single Rh adatom at an A-type step on Rh(111) with Sn in every other edge site
functional: transition-state theory on PBEsol
remark: the same calculation in r2SCAN+rVV10 missed its lab check on barriers; the added element's arrangement is assumed; only a scale, as the barrier is under 3 kT
Γ_hop per path on the terrace at 250 °C: 9.8e+10 s⁻¹
Γ_hop per path on the terrace at 400 °C: 1.9e+11 s⁻¹

ruthenium (0001) bearing a complete H adlayer in the fcc positions, C atom (in C8H25MoN4; bonded to 3 H and N; one of 8 alike) of reacted Mo(NMe2)4 (turned into C8H25MoN4 (with H from the slab, on Ru)), surface coverage 0.99 nm⁻²
functional: PBEsol ΔSCF on r2SCAN+rVV10 geometries
remark: not checked against measurements; other products may be lower
core-level C 1s binding-energy shift (relative to C bonded to 3 H and N in gaseous Mo(NMe2)4, after adding the adsorbate-free surface's work function): 0.02 eV

amorphous In-Zn-O with In:Zn = 1:2, Zn atom (bonded to 5 O; 2.86 Å from the defect) at an O vacancy (charge 0; the missing O was bonded to 4 In; nearest metals In at 1.7 Å, In at 1.8 Å, In at 2.5 Å, Zn at 2.9 Å and In at 2.9 Å)
functional: HSE06 on r2SCAN geometries
remark: such values missed their lab check; a learned potential made the glass; includes a lasting rearrangement of the glass
⁶⁷Zn quadrupole coupling constant (C_Q): 13.7 MHz

Al2O3/SiO2 (IL)/Si(001), mean line of the regular Si atoms inside the Si in a stack
functional: PBEsol on HSE06 geometries
remark: one small model of the interface; the frozen core made Si's shifts 12% too large in test molecules
σ of the initial-state Si 2p core-level shifts over atoms: 0.08 eV

clean Ge(111)-2x2, adatom model, reaction Si2H6(g) → Si2H5* + H* (dissociative adsorption; Si2H5 goes to the Ge rest atom and H to the Ge adatom) at an adatom and the nearest rest atom (bare Ge and bare Ge), surface supercell of 1.66 nm²
functional: transition-state theory on rev-vdW-DF2//r2SCAN+rVV10
remark: r2SCAN+rVV10 missed its lab check on barriers; a lower path may exist
log10 of the reaction rate per free site in s⁻¹ from the gas at 1 Torr and 300 °C: -2.9
log10 of the reaction rate per free site in s⁻¹ from the gas at 1 Torr and 400 °C: -2.2
log10 of the reaction rate per free site in s⁻¹ from the gas at 1 Torr and 500 °C: -1.6
log10[k(300 °C)/s⁻¹], starting from the adsorbed state: 4.0
log10[k(400 °C)/s⁻¹], starting from the adsorbed state: 5.0
log10[k(500 °C)/s⁻¹], starting from the adsorbed state: 5.7

gaseous ZnCl2(NHMe2), name: dichloro(dimethylamine)zinc
functional: ωB97M-V//ωB97X-D3(BJ)
zinc 4s content of the orbital containing the added electron in the relaxed negative ion: 54 %
chlorine 3p content of the orbital containing the added electron in the relaxed negative ion: 16 %
proportion of the added electron's orbital lying outside the occupied shells of the free atoms at the optimized anion geometry: 22 %
RMS radius of the excess-electron orbital in the relaxed anion: 2.1 Å

Nb2N (P-31m), dissolved Cu, rich limits set by the pure elements or spontaneous vacancies, ignoring other compounds
functional: DFT-r2SCAN
remark: not checked against measurements
activation energy for interstitial diffusion at equilibrium under Nb-rich conditions, referenced to the most stable site: 2.86 eV
activation energy for interstitial diffusion at equilibrium under N-rich conditions, referenced to the most stable site: 4.44 eV

sinoite (disilicon dinitride oxide), substitutional gold on the silicon site, chemical potentials referenced to the elemental phases
functional: DFT-HSE06
remark: an unsure finite-size correction; not checked against measurements
E_f(q = -5, E_F = E_VBM): 32.84 eV

clean (11-20)-oriented GaN surface, reaction Sc (adatom) + Ga (top layer) → Sc (top layer) + Ga (adatom) (an adatom's exchange into the top layer), surface supercell of 1.14 nm²
functional: r2SCAN+rVV10
remark: not checked against measurements
energy barrier measured from an intermediate: 0.18 eV
reverse barrier: 1.93 eV

BHBr2 → BBr2 + H (gas phase)
functional: CCSD(T)//ωB97X-D3(BJ)
remark: not checked against measurements
bond dissociation energy (BDE) at 0 K: 4.39 eV

amorphous In-Ga-Zn oxide (In:Ga:Zn = 3:1:1), O atom (neighbours Zn at 1.93 Å (which has 4 O), Zn at 1.94 Å (4 O), Zn at 1.96 Å (4 O), In at 2.09 Å (5 O); 2.98 Å from the defect) at an O vacancy (charge +2; the missing O was bonded to 2 In and 2 Zn; nearest metals Zn at 2.2 Å, Zn at 2.7 Å, In at 2.9 Å, Ga at 3.1 Å and Ga at 3.1 Å)
functional: r2SCAN with a full core hole
remark: such values missed their lab check; a learned potential made the glass
ΔE_onset (O K-edge XAS, relative to the same atom without the defect): -0.23 eV
O K-edge absorption centroid shift relative to the same atom without the defect: 0.15 eV

Σ29 (423)[11-2] symmetric tilt grain boundary in diamond-cubic Si
functional: DFT-r2SCAN
remark: not checked against measurements
W_sep (to plain, relaxed crystal faces): 2.53 J/m²
bulk cleavage energy on the grain boundary planes: 3.32 J/m²

amorphous Ga-Zn-O with Ga:Zn = 2:1, Zn atom (neighbours O at 2.03, 2.06, 2.08, 2.11 and 2.26 Å; nearest metal Zn at 2.98 Å), quenched structure 2, no defects
functional: LAK ΔSCF on r2SCAN geometries
remark: not checked against measurements; a learned potential made the glass
XPS chemical shift ΔE_b of the Zn 2p level relative to its mean in the defect-free film: -0.10 eV

(0001)-oriented α-phase Al2O3 (initially adsorbate-free) with 2 F substituted per O removed, at 10.2 O removed per nm², reaction O(surface) + F2(g) → 2 F(surface) + 1/2 O2(g), cell area 1.37 nm²
functional: RPBE//r2SCAN+rVV10
remark: not checked against measurements; a rebuilt layer, which a real surface needn't reach
integral reaction energy at this coverage, averaged from zero coverage: -4.77 eV

amorphous In-Ga-Zn oxide (In:Ga:Zn = 2:1:1), O atom (bonded to 3 In and 1 Ga at 1.92 to 2.45 Å), defect-free, quenched sample 3
functional: HSE06 on r2SCAN geometries
remark: such values missed their lab check; a learned potential made the glass
¹⁷O quadrupole coupling constant (C_Q): 1.90 MHz

In-Ga-Zn oxide (amorphous, 4:2:3 metal atomic ratio), Zn atom (bonded to 5 O; 2.72 Å from the defect) at interstitial H (charge +1; as a hydroxyl; nearest metals Zn at 2.3 Å, Zn at 2.6 Å, Zn at 2.7 Å, In at 2.8 Å and In at 2.8 Å)
functional: HSE06 on r2SCAN geometries
remark: such values missed their lab check; a learned potential made the glass
⁶⁷Zn quadrupole coupling constant (C_Q): 7.0 MHz

single ruthenium adatom on Ta(110) whose surface layer is a quarter Zr
functional: RPBE
remark: not checked against measurements; the added element's arrangement is assumed
adatom migration barrier for hopping in the most favorable direction: 1.278 eV

aqueous conversion of [Ce(C5H7O2)(H2O)7]²⁺ (tricapped trigonal prismatic, doublet, ligand bound by 2 carbonyl O) to [Ce(C5H7O2)(H2O)8]²⁺ (bicapped square antiprismatic, doublet, ligand bound by 2 carbonyl O), balanced by liquid water; ligand, in any protonation state: acetylacetonate
functional: LC-ωPBE-D3(BJ)/SMD//B3LYP-D4 with no outer waters
remark: not checked against measurements
standard ΔG at 25 °C: 36.0 kJ mol⁻¹

bixbyite indium oxide (Ia-3, cubic), substitutional chromium on the indium site, charge +1, spin 1, on the In site with 6 O at a mean 2.19 Å, about C2 symmetry, nucleus: In with 6 O at 2.11 to 2.26 Å, 3.83 Å from the atom with the most spin, mean of 2 alike
functional: DD-PBE0 on HSE06 geometries
remark: the isotropic part lacks core polarization
Fermi contact hyperfine parameter a of ¹¹⁵In: 14.2 MHz
axial hyperfine parameter b for indium-115 (with A∥ = a + 2b): -0.51 MHz

N2O adsorbed on hydroxylated wurtzite ZnO(0001), with 5.6 bridging OH per nm², coverage 0.92 per nm², intact
functional: r2SCAN+rVV10
remark: the slab has an unscreened polarization field
Bader charge on the adsorbate (net, positive for electron loss): -0.04 e
adsorption-induced vacuum level shift: 0.00 eV

Al0.83Sc0.17N in the NaCl (B1) structure containing 8.33% gadolinium on the metal sites, fully relaxed Al36Sc8Gd4N48 supercell, one special quasi-random structure
functional: DFT-r2SCAN
remark: not checked against measurements
a-axis lattice parameter: 4.240 Å

amorphous GeO2, reaction Ge-O + H2 → Ge-H + H-O of one molecule with one Ge-O bond, at one 1.77 Å bond picked for a low transition state, with the attacked Ge bonded to 4 O, and the leaving O to 2 Ge at an angle of 116° to the bond, before the molecule comes
functional: r2SCAN+rVV10
remark: a learned potential made the glass
partial charge of the attacked germanium from Bader analysis: 2.47 e
net Bader charge on the departing O: -1.22 e

vacuum-separated HfO2 (101) slab containing 8 cation planes and constructed from the non-centrosymmetric orthorhombic structure (space group Pca2_1), slab at +1.5% equibiaxial strain, polar axis along [001], coverage of 1 OH⁻ (positive face) and 1 H⁺ (negative face) per 37 Å²
functional: LDA on r2SCAN+rVV10 geometries
remark: not checked against measurements
E_surf (mean of both faces, relative to the equally strained crystal and free H2O at 0 K): 1.40 J/m²
energy relative to the bulk monoclinic (P21/c) phase without strain and free H2O at 0 K: 494.1 meV per cation
energy of the corresponding bulk at the same strain with respect to unstrained monoclinic (P21/c) bulk: 83.8 meV per cation
H2O adsorption energy per pair of charges placed on the faces, relative to the clean slab (negative if exothermic): -3.200 eV

the gas-phase oxidative addition Pt(CH3)2(cod) + CH3OH → PtH(CH3O)(CH3)2(cod), cod: 1,5-cyclooctadiene
functional: transition-state theory with Eckart tunneling on r2SCAN-D4//ωB97X-D3(BJ)
remark: the same calculation in ωB97M-V missed its lab check on rates; part of the path wasn't followed, so the barrier may be higher; may be far slower at low pressure
log₁₀[k_∞(100 °C)/(cm³ molec⁻¹ s⁻¹)]: -37.2
log₁₀[k_∞(200 °C)/(cm³ molec⁻¹ s⁻¹)]: -32.3
log₁₀[k_∞(300 °C)/(cm³ molec⁻¹ s⁻¹)]: -29.1
log₁₀[k_∞(400 °C)/(cm³ molec⁻¹ s⁻¹)]: -26.8

LiBi (P4/mmm, tetragonal), geometry optimized at the r²SCAN level
functional: HSE06 + Boltzmann transport with a constant relaxation time
remark: the same calculation in r2SCAN missed its lab check on Hall coefficients for a constant mean free path; a component's sign depends on the scattering that is assumed; so anisotropic that a polycrystal's value can lie far from the mean
low-field Hall coefficient R_0 for H ∥ a at T = 295 K: 0.709 ×10⁻¹⁰ m³/C
normal Hall coefficient at 295 K in a weak magnetic field parallel to c (negative for n-type conduction): -0.344 ×10⁻¹⁰ m³/C
low-field ordinary Hall constant at 295 K, averaged over field directions (positive if hole-like): 0.358 ×10⁻¹⁰ m³/C

gas-phase reaction SiF3(NSi2H6) → SiF3 + NSi2H6, NSi2H6: disilylamido
functional: a collision-limit estimate on ωB97M-V//PBE0-D3(BJ)
remark: not checked against measurements
upper bound on log10(k∞/s⁻¹) at 200 °C: -37.9
upper bound on log10(k∞/s⁻¹) at 300 °C: -27.9
upper bound on log10(k∞/s⁻¹) at 400 °C: -20.9

gaseous dichlorobis(cyclopentadienyl)zirconium (ZrCp2Cl2), Cl atom (bonded to Zr; one of 2 alike), one molecule in free space
functional: PBEsol ΔSCF on r2SCAN+rVV10 geometries
remark: its lab check passed, but lacked some of these elements
Cl 2p3/2 core ionization energy (vacuum-level reference, calibrated using one measured peak): 204.18 eV
E_B(Cl 2p3/2) − E_B(Cl 2p3/2, Cl bonded to H in HCl gas): -3.21 eV

In-Ga-Zn oxide (amorphous, 4:1:1 metal atomic ratio), In atom (with a share of the trapped electrons; neighbours O at 2.15, 2.20, 2.26, 2.37 and 2.51 Å; nearest metal Ga at 2.81 Å; 1.71 Å from the defect) at an O vacancy holding one H (charge -1; as H on metal; the missing O was bonded to 3 In and 1 Zn; nearest metals Ga at 1.7 Å, In at 1.7 Å, In at 2.5 Å, In at 2.9 Å and Zn at 3.2 Å)
functional: LAK on r2SCAN geometries
remark: such values missed their lab check, which had only other elements; a learned potential made the glass; metals trap two of the electrons, and in HSE06 such forms are almost never as stable as charge +1
quadrupole coupling constant C_Q of ¹¹⁵In: -205 MHz
electric field gradient asymmetry parameter: 0.28

WI2 → WI + I (gas phase)
functional: r2SCAN-D4//ωB97X-D3(BJ)
remark: not checked against measurements
bond dissociation energy (BDE) at 0 K: 3.21 eV

*MoO2Br2 → *MoO2Br + *Br on NH*-precovered Mo(110), 7.1 NH* nm⁻², A = 1.12 nm²
functional: RPBE//rev-vdW-DF2
remark: the layer has a lower arrangement that the search missed; the layer rearranges into a higher form than its reference, and a lower one may exist; the search may have missed a lower arrangement of the layer
transition-state level on the energy profile, with the gas-phase reactant as zero: -1.65 eV
E_TS(covered) − E_TS(clean), both relative to the gas phase: 1.42 eV

tetragonal (P42/nmc) Hf0.5Zr0.5O2 with Ga on 6.25% of the cation sites and compensating vacancies on 1.56% of the O sites, clamped to the polar phase's (111) plane at +3% biaxial strain, in its own lowest orientation, one quasi-random Hf15Zr15Ga2O63 cell
functional: DFT-PBEsol
remark: the same calculation in r2SCAN+rVV10 missed its lab check; the tetragonal cell is distorted, and is tetragonal only on average
excess energy over the monoclinic thin film: 27.0 meV per formula unit

gas-phase reaction WF6 + Si(NH2)(OSiH3)3 → W(NHSi(OSiH3)3)F5 + HF, second reactant: a molecular model of an amino group on oxide; surface modeled: silicon oxynitride
functional: transition-state theory with Eckart tunneling on ωB97M-V//ωB97X-D3(BJ)
remark: not checked against measurements
log₁₀[k_∞(100 °C)/(cm³ molec⁻¹ s⁻¹)]: -29.0
log₁₀[k_∞(200 °C)/(cm³ molec⁻¹ s⁻¹)]: -26.3
log₁₀[k_∞(300 °C)/(cm³ molec⁻¹ s⁻¹)]: -24.6
log₁₀[k_∞(400 °C)/(cm³ molec⁻¹ s⁻¹)]: -23.4